crystal & space group & system & functional & remark & result \\
\hline
HCOOH/h-BN (freestanding monolayer) & - & molecularly adsorbed at 0.74 per nm² & HSE06-D3//r2SCAN+rVV10 & not checked against measurements & adsorption energy (negative if bound) -0.26 eV \\
Pd2Al3 & P-3m1 & free-standing 1.05 nm thick (11-20) film, 5 atomic layers, 300 K, current along [0001] & r2SCAN & not checked against measurements & ballistic conductance per width (Fermi level shifted by -0.2 eV) 8.01 G₀/nm; ballistic conductance per width (Fermi level shifted by -0.1 eV) 7.21 G₀/nm; ballistic conductance per width (Fermi level shifted by +0.1 eV) 6.03 G₀/nm; ballistic conductance per width (Fermi level shifted by +0.2 eV) 5.92 G₀/nm \\
amorphous gallium zinc oxide with an atomic Ga:Zn ratio of 2:1 & - & Ga atom (with a share of the trapped electrons; neighbours O at 1.89, 1.91 and 1.94 Å; nearest metal Ga at 2.72 Å; 1.71 Å from the defect) at an O vacancy (charge 0; the missing O was bonded to 2 Ga and 1 Zn; nearest metals Ga at 1.5 Å, Ga at 1.7 Å, Zn at 2.6 Å, Zn at 3.2 Å and Ga at 3.6 Å) & r2SCAN & a learned potential made the glass & gain of s electrons in the atom's sphere (relative to the same atom without the defect) 0.09 \\
dissociation of adsorbed Al(CH$_3$)F into adsorbed Al(CH$_3$) and F on Rh(100) & - & - & harmonic transition-state theory on optB88-vdW//rev-vdW-DF2 & the same calculation in rev-vdW-DF2 missed its lab check on barriers & log10 of the forward rate constant in s⁻¹ (200 °C) 2.7; log10 of the forward rate constant in s⁻¹ (300 °C) 4.5; log10 of the forward rate constant in s⁻¹ (400 °C) 5.8; log10 of the backward rate constant in s⁻¹ (300 °C, per site at unit coverages) 10.7 \\
bare GaN(10-10) & - & ordered monolayer of the phosphonic acid C8H19O3P (R-PO(OH)2 → RPO3H* + H*, R = octyl, H* on a surface anion) & r2SCAN+rVV10 on rev-vdW-DF2 geometries & not checked against measurements; a small difference, which magnifies errors; at one density or more, protons moved, so the layer isn't quite the equation's product & reaction energy per added molecule (on going from 2.43 to 3.04 per nm², negative if favourable) -6.6 eV; reaction energy per added molecule (on going from 3.04 to 4.06 per nm², negative if favourable) -2.4 eV \\
alpha-Al$_2$O$_3$ & R$\bar{3}$c & Ga$_\text{Al}$–Va$_\text{Al}$ complex, charge -2, spin 1/2, about C1 symmetry, nucleus: Al with 6 O at 1.90 to 1.94 Å, part of the defect, 3.79 Å from the atom with the most spin & r2SCAN on HSE06 geometries & - & quadrupole coupling eQVzz/h of ²⁷Al 3.70 MHz; net spin on the atom (in its Voronoi cell) 0.000 electrons \\
As dangling bond on an As–As pair whose other back-bonds go to two Ga, near the Al$_2$O$_3$/As-terminated GaAs(001) interface & - & 1.6 Å into the GaAs from interface 2, the lower As-terminated (001) face of GaAs against Al2O3, total charge +1, reaction: As-H + H on an anion → bare As + H2 & HSE06 & one path at one site in one model; the bonds that change differ from those named; an end point may not be fully relaxed; more than one step, with one saddle converged; not checked against measurements & forward barrier 0.78 eV \\
Al on Hf's site in a stack of monoclinic HfO2(010) between TiN(001) electrodes with 7.5 more O per nm² & - & 5.8 Å from the electrode's outer plane at interface 1, in the monoclinic HfO2, at a site bonded to 7 O, 9.4×10¹³ per cm² & r2SCAN & one site in one model; not checked against measurements & formation energy at the electrode's Fermi level (against fcc Al and hcp Hf) 2.08 eV \\
Nb in place of one Ti atom 1.0 Å below the Si-terminated C49-TiSi2(021) surface & - & axes a < c < b & rev-vdW-DF2 & the real surface would probably be partly covered by its own adatoms & height of Nb above the clean surface's top atoms -1.10 Å; displacement of Nb from the lattice site 0.06 Å; distance from Nb to the nearest Si 2.59 Å; distance from Nb to the nearest Ti 3.23 Å; Bader charge of Nb 0.85 e; largest displacement of a host atom 0.03 Å \\
m-HfO$_2$ & - & Ba$_\text{Hf}$–W$_\text{Hf}$ complex, charge 0, atom: Ba with 8 O at 2.37 to 3.26 Å, part of the defect & HSE06 ΔSCF on r2SCAN geometries & such values missed their lab check, which had only other elements & core-level Ba 3d binding-energy shift (relative to Ba on Hf's site at charge -2) 0.69 eV \\
non-crystalline In$_2$O$_3$ & - & O atom (bonded to 3 In; 3.33 Å from the defect) at interstitial H (charge +1; as a hydroxyl; nearest metals In at 2.4 Å, In at 2.7 Å, In at 2.7 Å, In at 2.8 Å and In at 2.8 Å) & r2SCAN & not checked against measurements; a learned potential made the glass; without the cell's charged background, about 0.2 eV higher per unit of positive charge; with the core hole its sign may differ & initial-state O 1s binding-energy shift (relative to its element's mean in the defect-free film) 0.12 eV; initial-state O 1s binding-energy shift (relative to the same atom without the defect) -0.01 eV \\
HfZrO4 & Pc & Y on Zr's site next to a vacancy of O, on the O site with 1 Hf + 2 Zr neighbours at a mean 2.11 Å, net spin 1 μB at charge -2 and 0 μB at charge -3 & HSE06 & one charge is never the lowest (negative U); the pair isn't bound at some charges; such energies were too low in their lab check & vertical photoionization energy (electron release from charge -3) 1.29 eV \\
amorphous SiO2 with 4.1 F per nm² & - & etch step (*O)2SiF2 + CF2(g) → (*O)SiF2-CF2-*O (CF2 inserting into the Si-O back bond; once the site has reacted with 1 HF), at a site with one Si that starts bonded to F at 1.56, F at 1.57, O at 1.60 and O at 1.60 Å, whose 1.60 Å bond breaks, 1.45 nm² cell & transition-state theory on rev-vdW-DF2//r2SCAN+rVV10 & r2SCAN+rVV10 missed its lab check on barriers; one patch of a glass that a learned potential made; one site of one small amorphous model; the surface is metastable, as it has a lower form & log10 of the rate of crossing the barrier in s⁻¹ (from the gas at 1 Torr, per free site, 25 °C) -5.0; log10 of the rate of crossing the barrier in s⁻¹ (from the gas at 1 Torr, per free site, 250 °C) -2.5; log10 of the rate of crossing the barrier in s⁻¹ (from the gas at 1 Torr, per free site, 600 °C) -1.0; log10 of the rate constant of crossing the barrier in s⁻¹ (from the adsorbed state, 25 °C) 2.2; log10 of the rate constant of crossing the barrier in s⁻¹ (from the adsorbed state, 250 °C) 5.7 \\
amorphous InGaZnO_x (In/Ga/Zn molar ratio 1/2/1) & - & O atom (bonded to 3 Ga at 1.85 to 2.05 Å), pristine, quenched model 8 & LAK on r2SCAN geometries & such values missed their lab check; a learned potential made the glass & quadrupole coupling C_Q of ¹⁷O 5.49 MHz \\
bare (111)-oriented gold surface & - & ordered monolayer of the amine C18H39N (R-NH2 → RNH2*, R = octadecyl), 4.58 molecules/nm², 1 per cell & optB88-vdW on rev-vdW-DF2 geometries & not checked against measurements; noisy by about 0.05 eV; without the herringbone reconstruction & work function of the uncoated surface 5.46 eV \\
gaseous In(CH2tBu)Cl2 & - & name: dichloro(neopentyl)indium & binary-encounter-Bethe (BEB) theory on G0W0 levels//ωB97X-D3(BJ) & not checked against measurements & total electron-impact ionization cross section at 12 eV 0.471 Å²; total electron-impact ionization cross section at 15 eV 3.38 Å²; total electron-impact ionization cross section at 20 eV 9.21 Å²; total electron-impact ionization cross section at 30 eV 17.3 Å²; total electron-impact ionization cross section at 50 eV 23.9 Å²; total electron-impact ionization cross section at 70 eV 25.2 Å² \\
Mo(110) with no preadsorbed species & - & band of the C-C stretch of CH bonded to two C and Mo (mixed with the bend of CH bonded to two C and Mo; bend of CH bonded to two C and two Mo; the 3rd highest in wavenumber of 3 such; one mode per cell) at the reacting site after the step aniline → NHPh* + H* (aniline dissociates at a bond to H), A$_{cell}$ = 1.1 nm² & r2SCAN+rVV10 & the product may have lower forms & mean length of the stretching bonds 1.442 Å; Cartesian force constant between the bond's two atoms (along the bond) 24.9 eV/Å²; share of the named motion in the band 36 % \\
B$_4$C & Cm & point defect Ar$_\text{i}$ & HSE06 & the guest may have taken a host atom's site & distance from the Ar atom to its nearest neighbour, C (charge +2) 1.70 Å; distance from the Ar atom to its nearest neighbour, C (charge 0) 1.71 Å; distance from the Ar atom to its nearest neighbour, C (charge -2) 1.73 Å \\
HfN & Fm$\bar{3}$m & randomly distributed F_N substitutional defects, defect-to-lattice-site ratio 12.0:100, corresponding to 24% of the nitrogen positions & PBEsol & the lattice partly rebuilt itself on relaxing; a cell changed shape, which a film might not allow & density 13.3 g/cm³; volume change from the perfect crystal with as many sites (uncertain by 0.5 points or more) 7.2 % \\
(10$\bar{1}$4) MgCl$_2$ surface & - & reaction Mg* + CNCH3(g) → Mg(CNCH3)* at a top Mg atom (originally bonded to 5 Cl), A = 1.56 nm² per surface cell & r2SCAN+rVV10 & not checked against measurements & reaction energy of the ligand's uptake -0.88 eV \\
SiO$_2$ (nitrided) on SiC (4H polytype, polar planes) & - & N atom (bonded to 3 Si at 1.71 to 1.89 Å; 2.4 Å from the defect's centre; 1.1 Å into the amorphous SiO2 from the interface at the Si face (0001) of 4H-SiC) at interstitial H (charge -1; 2.1 Å into the amorphous SiO2 from the interface at the Si face (0001) of 4H-SiC) in a stack & PBEsol ΔSCF on HSE06 geometries & atoms' shifts narrowly missed their lab check; one small model of the interface & core-level N 1s binding-energy shift (relative to the same atom without the defect) -1.70 eV; initial-state part of the N 1s shift (relative to the same atom without the defect) -1.64 eV; final-state (screening) part of the N 1s shift (relative to the same atom without the defect) -0.06 eV \\
Sb2Te3 & - & recoiling Sb atom, tetradymite structure, bonded to 6 Te, 140-atom cell at 0 K, at r2SCAN+rVV10's lattice, kicked along [-0.84 1 -0.16 -0.28], 14° from pointing at a bonded neighbour, on a line that passes 0.8 Å from the Te atom 3.1 Å ahead & r2SCAN molecular dynamics & not checked against measurements; an atom ends near the limit at which its site counts as vacant & threshold displacement energy (for a Frenkel pair, not necessarily of the struck atom) 10.4 eV \\
diffusive transport of chlorine along the Σ5[001](310) symmetric tilt GB in tungsten (bcc) & - & - & r2SCAN & this method missed its lab check & migration barrier of the Cl interstitial or interstitialcy (along [001]) 1.06 eV; migration barrier of the Cl interstitial or interstitialcy (along [1-30]) 1.06 eV \\
substrate-free ZrO$_2$ film 8 cation layers thick, cut parallel to the ($\bar{1}$01) plane of the monoclinic P21/c crystal & - & with 3 adsorbed NH$_3$ per face in a 35 Å² surface unit cell & one-shot HSE06 on r2SCAN+rVV10 orbitals and geometries & not checked against measurements & surface energy (mean of both faces, relative to the crystal and free NH3 at 0 K) 0.41 J/m²; energy relative to the bulk monoclinic (P21/c) phase and free NH3 at 0 K 114.3 meV per cation \\